DFT results

Q: What does r2SCAN+rVV10 give for AlMe3 adsorbed on hydroxylated α-Al2O3(0001), with 15.3 bridging OH per nm² (molecular adsorption, coverage 0.73 nm⁻²)?
A: The minimum Al-O distance between adsorbate Al and surface O is 1.93 Å and the largest change in Al-C bond length on adsorption is 0.046 Å.

Q: What does HSE06 on r2SCAN geometries give for a Zn atom (neighbours O at 1.92, 1.97 and 2.02 Å; nearest metal Zn at 2.79 Å; 2.13 Å from the defect) at an O vacancy (charge +1; the missing O was bonded to 1 In, 1 Ga and 2 Zn; nearest metals Ga at 1.8 Å, Zn at 2.1 Å, In at 2.3 Å, Zn at 2.7 Å and Ga at 3.5 Å) in amorphous InGaZnO4 (cooled at 270 K/ps) (remark: not checked against measurements; a learned potential made the glass; it may ionize in a larger cell; the isotropic part lacks core polarization; this form is never the stable one in HSE06)?
A: The isotropic HFCC of ⁶⁷Zn is 138 MHz, the principal ⁶⁷Zn hyperfine coupling constant of smallest magnitude is 131 MHz, the intermediate-magnitude principal value of the ⁶⁷Zn hyperfine tensor is 133 MHz and the ⁶⁷Zn hyperfine coupling Azz (largest-magnitude principal value) is 151 MHz.

Task: estimate the transition-state theory on r2SCAN+rVV10 result for the reaction SnH4(g) + H* → SnH3* + H2(g) (exchange with a surface group; the molecule's Sn atom gives one of its own H atoms to the leaving group, and takes the surface's) at a surface Si atom on Si(001)-(2×1):H (2.36 nm² supercell) (remark: not checked against measurements).
Answer: log10 of the rate in s⁻¹ per unoccupied site for gas-phase reactant at 1 Torr crossing the barrier at 400 °C -9.0, log10 of the rate in s⁻¹ per unoccupied site for gas-phase reactant at 1 Torr crossing the barrier at 600 °C -5.7, log10 of the rate in s⁻¹ per unoccupied site for gas-phase reactant at 1 Torr crossing the barrier at 800 °C -3.6, log10 of the rate in s⁻¹ per unoccupied site for gas-phase reactant at 1 Torr crossing the barrier at 1000 °C -2.2 and log10 of the rate constant in s⁻¹ from the adsorbed state at 400 °C -0.7

Task: estimate the r2SCAN+rVV10 result for AlN in the NaCl (B1) structure containing 8.33% zinc and 4.17% tantalum on the metal sites (fully relaxed, single Al42Zn4Ta2N48 SQS).
Answer: effective CN of Al 5.9, d_mean(Al), bond length 2.027 Å, effective CN of Ta 5.9, d_mean(Ta), bond length 2.063 Å, effective CN of Zn 5.9 and d_mean(Zn), bond length 2.128 Å

Task: estimate the HSE06-D3(BJ)//r2SCAN+rVV10 result for the reaction O-H* + Hf(NEtMe)4 → O-Hf(NEtMe)3* + HNEtMe (Hf(NEtMe)4 = tetrakis(ethylmethylamido)hafnium) at a full inhibitor layer of acetic acid (bound by AcOH + OH* → C2H3O2* + H2O; 6.7 per nm²), less one molecule per cell, on amorphous HfO2 with 6.7 OH per nm² (1.19 nm² cell) (remark: not checked against measurements; a surface atom is drawn up, over an unknown barrier; one patch of a glass that a learned potential made).
Answer: adsorbed-product state energy with respect to the isolated reactants -0.49 eV

Q: What does harmonic transition-state theory on r2SCAN+rVV10//rev-vdW-DF2 give for the surface reaction SiF3CH3_ads → CH3_ads + SiF3_ads on Mo3Si(110), Si termination (remark: the same calculation in rev-vdW-DF2 missed its lab check on barriers; DFT didn't follow the whole path)?
A: The log10 of the forward rate constant in s⁻¹ at 200 °C is -0.2, the log10 of the forward rate constant in s⁻¹ at 300 °C is 1.7, the log10 of the forward rate constant in s⁻¹ at 400 °C is 3.0, the log10 of the reverse rate constant in s⁻¹ at 300 °C, per site at unit coverages is 0.2 and the log10 of the fraction of gas-phase collisions with the surface that lead to reaction at 300 °C is -10.8.

Q: What does DFT-r2SCAN give for a silicon vacancy (V_{Si}) in YSi [#63] (remark: it's magnetic in only some functionals)?
A: The ΔV_rel, 192-site supercell is 0.1 Å^3 and the d_min(vacancy–Si) is 2.51 Å.

Q: What does DFT-HSE06 give for a defect pair of a nitrogen self-interstitial and aluminum substituting for gallium (N_{i}–Al_{Ga}) in wurtzite GaN (charge +1, spin 1, about Cs symmetry, nucleus: Ga with 4 N at 1.90 to 1.98 Å, 2.68 Å from the atom with the most spin) (remark: the isotropic part lacks core polarization)?
A: The smallest-magnitude principal value of the ⁶⁹Ga hyperfine tensor is 32.9 MHz, the middle principal value of A(⁶⁹Ga) by magnitude is 33.2 MHz and the ⁶⁹Ga A-tensor eigenvalue of largest magnitude is 66.2 MHz.